DFT results

formula & symmetry & system & measured & functional & remark & result \\
\hline
monoclinic ordered Sn$_{0.375}$Si$_{0.125}$Ge$_{0.5}$ & Cm, no. 8 & substitutional Al impurity at the Sn site (AlSn) (site 1 of 3), sublattice concentration 1/12 & - & PBE & - & length of lattice vector a 15.66 angstrom; b-axis length 4.271 angstrom; c-axis lattice parameter 7.360 angstrom; ⟨d⟩ from the doped site to its 4 NNs 2.551 angstrom; volume change per atom -1.597 % \\
orthorhombic RuSeTe (100) & Pmn2$_{1}$, no. 31 & slab thickness = 3.9 Å & - & RPBE & doubtful: it includes the strain energy of another functional's geometry & γ$_{surf}$ 0.64 J m⁻² \\
antifluorite magnesium stannide (111) & - & slab thickness = 7.9 Å & - & r²SCAN & - & γ$_{surf}$ 0.51 J m⁻² \\
tetragonal Zn$_{4}$SnSiO$_{8}$ & I$\bar{4}$, no. 82 & substitutional In impurity at the Zn site (InZn), sublattice concentration 1/8 & - & MACE-MPA-0+D3(BJ) (machine-learned potential) & - & substitution energy E$_{sub}$ 0.25 eV \\
magnesium metagermanate ilmenite & - & neutral Mg vacancy defect (VMg), 40-atom supercell, elemental reference states & - & SevenNet-l3i5 (machine-learned potential) & - & energy of formation 7.93 eV \\
Si$_{3}$H & - & free-standing 2D crystal, Cl-terminated in place of the outermost H & - & WC & - & calculated E$_{g}$ 0.82 eV \\
orthorhombic WMoC & P2$_{1}$2$_{1}$2, no. 18 & - & - & PET-OMat-S (machine-learned potential) & without LO-TO splitting & maximum zone-center phonon frequency (no LO-TO splitting) 712 cm^-1 \\
trigonal In$_{3}$NPAs & P3m1, no. 156 & - & - & PET-MAD-S 1.6 (machine-learned potential) & - & Hill shear modulus 30.59 GPa; E$_{VRH}$ 80.71 GPa; single-crystal elastic constant C11 116.6 GPa; single-crystal elastic constant C12 50.61 GPa; single-crystal elastic constant C13 47.00 GPa; single-crystal elastic constant C33 150.5 GPa \\
orthorhombic CoNiB & Ima2, no. 46 & - & - & r²SCAN & - & net spin moment 0.50 Bohr magnetons per atom \\
orthorhombic ordered La$_{2}$S$_{1.5}$Se$_{1.5}$ & Pmc2$_{1}$, no. 26 & - & - & PBE+D3(BJ) & - & length of lattice vector a 4.151 angstrom; b-axis length 11.00 angstrom; c-axis lattice parameter 11.36 angstrom \\
tetragonal HfTa$_{2}$C$_{3}$ (001) & I4/mmm, no. 139 & slab thickness = 13.5 Å & - & PBEsol & - & γ$_{surf}$ 1.87 J m⁻² \\
monoclinic Al$_{3}$GaN$_{2}$P$_{2}$ & Pm, no. 6 & - & - & PBEsol & - & average distance from Ga to the nearest atom 2.029 angstrom; average distance from Al to the nearest atom 1.916 angstrom \\
orthorhombic TiVO$_{4}$ & Cmmm, no. 65 & neutral O vacancy defect (Va$_{O}$) (next to 2 Ti and 1 V), supercell size: 24 atoms & - & PBE & - & DOS within ~0.4 eV of E$_{F}$ 0.476 states/eV per atom; degree of spin polarisation around E$_{F}$ 86.59 %; cell spin magnetic moment 5.998 Bohr magnetons; maximum site-projected spin moment 1.434 Bohr magnetons \\
Sc4AlN5 & Immm & (010) surface, 4.4 Å film & - & PBEsol & - & γ$_{surf}$ 1.21 J m⁻² \\
9R lithium metal & R$\bar{3}$m, no. 166 & neutral vacancy (VLi) (site 2 of 2), 48-atom supercell, elemental reference states & - & MACE-MPA-0 (machine-learned potential) & - & energy of formation 0.59 eV \\
rhombohedral LiAgTaNbO$_{6}$ & R3, no. 146 & - & - & WC & - & formation energy per atom -2.46 eV/atom \\
trigonal NbMoSSe$_{3}$ & P3m1, no. 156 & - & - & r2SCAN+D3(BJ) & - & formation energy per atom -0.92 eV/atom \\
wurtzite copper(I) chloride (11$\bar{2}$0) & P6$_{3}$mc, no. 186 & slab thickness = 7.4 Å & - & LDA & - & γ$_{surf}$ 0.18 J m⁻² \\
Sc3RuC4 & Immm & (100) surface, 6.6 Å film & - & r2SCAN+D3(BJ)-ATM & - & calculated E$_{g}$ 0.00 eV \\
rhombohedral GaBP$_{2}$ & R3m, no. 160 & +1% biaxial epitaxial strain on (0001), i.e. {111} referred to the cubic parent cell & - & PBE & - & length of lattice vector a 3.581 angstrom; c-axis lattice parameter 17.68 angstrom \\
trigonal HgTiN$_{2}$ & P3m1, no. 156 & substitutional Si impurity at the N site (SiN) (4-fold site), sublattice concentration 1/18 & - & PBE & - & cell spin magnetic moment 0.999 Bohr magnetons; maximum site-projected spin moment 0.106 Bohr magnetons \\
GeSi5 & P-3m1 & neutral Ge-on-Si antisite (site 1 of 5), 48-atom cell & - & B3LYP & doubtful & calculated largest spacing between adjacent energy levels near the Fermi level 1.855 eV; calculated occupied-unoccupied gap 1.855 eV \\
α-quartz SiO2 & P3221 & - & a = 4.914, c = 5.405 Å (α-quartz) & r²SCAN & - & length of lattice vector a 4.920 angstrom; c-axis lattice parameter 5.416 angstrom \\
triclinic MnAlO$_{3}$ & P$\bar{1}$, no. 2 & neutral Al vacancy defect (VAl), supercell size: 30 atoms & - & PBE & - & mean radial shift ⟨Δr⟩ of the defect's first neighbours (negative if inward) 0.206 angstrom; maximum host-atom displacement 0.453 angstrom \\
TiZrCN & R3m & Hf substituting for Zr, 1 in 7 & - & r²SCAN & - & length of lattice vector a 3.166 angstrom; c-axis lattice parameter 15.48 angstrom; ⟨d⟩ from the doped site to its 6 NNs 2.258 angstrom; volume change per atom -0.343 % \\
tetragonal ordered Sc$_{0.5}$Al$_{0.5}$N (110) & P4/mmm, no. 123 & slab thickness = 17.2 Å & - & PBE0 & - & E$_{vac}$ − E$_{CBM}$ 1.61 eV \\
rhombohedral RbCd$_{4}$As$_{3}$ & R$\bar{3}$m, no. 166 & neutral antisite Cd on the As sublattice (CdAs) (8-fold site), supercell size: 32 atoms & - & PBEsol & - & DOS within ~0.4 eV of E$_{F}$ 0.143 states/eV per atom \\
tetragonal Ba$_{2}$SrTi$_{3}$O$_{9}$ & P4mm, no. 99 & neutral O vacancy defect (VO) (site 5 of 6), supercell size: 30 atoms & - & PBE & - & mean radial shift ⟨Δr⟩ of the defect's first neighbours (negative if inward) 0.108 angstrom; maximum host-atom displacement 0.143 angstrom \\
hexagonal SnSSe & P6$_{3}$mc, no. 186 & free-standing 2D crystal, 2 layers thick & - & MS2 & doubtful & ionization potential 6.61 eV \\
Al2CO & P-6m2 & - & Al2CO (wurtzite type, P63mc): density 3.09 g/cm³ (X-ray density, x-ray diffraction) & LDA & - & length of lattice vector a 3.426 angstrom; c-axis lattice parameter 4.038 angstrom; crystal density 3.316 g/cm3; mean nearest-neighbour (NN) spacing 1.978 angstrom; separation of the closest pair of atoms 1.978 angstrom \\
ZrTa3Si2 & Pmc21 & neutral Zr-on-Ta antisite (next to 4 Si, 7 Ta and 4 Zr), 24-atom cell & - & PBE & - & DOS within ~0.4 eV of E$_{F}$ 0.576 states/eV per atom \\
Ag2BiO3 & Pc & neutral Bi vacancy (site 2 of 2), 24-atom cell, from the pure elements & - & MACE-MPA-0 (machine-learned potential) & - & energy of formation 4.68 eV \\